Simulation summary

compound  space group  lab value  functional  incompressibility [GPa]
Ba1 Fe1 N3  C2/m  -  r2SCAN  46
C6H9ClCuN2O4  P-1  -  r2SCAN+rVV10  23
Au1 Ge2 La1 Mg1  I-4m2  -  r2SCAN  82
C20H17NO8S2  P1  -  r2SCAN+rVV10  11
As1 Au1 Ba2  Fm-3m  -  r2SCAN+rVV10  42
H5 Os1 Y1  Cmcm  -  r2SCAN  93
Pt1 Rh2 Sb1  P4/mmm  -  r2SCAN  224
Sr2Pd4GaGe3  P-4m2  -  r2SCAN  92
K1 Li1 Na1 P1 S4  I-4  -  r2SCAN  29
N1 O3 P1 Sr2  Pnma  -  r2SCAN  88
white tin (Sn)  -  bulk modulus 52.9 GPa  r2SCAN  54
Ni1 S1 Se2 Y4  P2/m  -  r2SCAN  75
Al2 Ti3 V1  Cmmm  -  r2SCAN  123
C9H9N3O6RbS2V  P-1  -  r2SCAN+rVV10  17
Ca2 P1 Pd3  R-3m  -  r2SCAN  102
La7Ni5In6Ge3  P-6  -  r2SCAN  74
Ag3 Pt2 Sc3  P-62m  -  r2SCAN  105
Au2 Nb1 Pd9  P4/mmm  -  r2SCAN  184
Au1 Sb2 Te1  R-3m  -  r2SCAN+rVV10  74
Ir2 Ni2 Rh3  P-1  -  r2SCAN  267
popovite (Cu5O2(AsO4)2)  -  -  r2SCAN  93
Ca3 In2 La1  Pmc2_1  -  r2SCAN  31
Cs2 Pb1 S4 Th1  P2/m  -  r2SCAN+rVV10  41
C1 In1 Nb1 V1  P-3m1  -  r2SCAN  157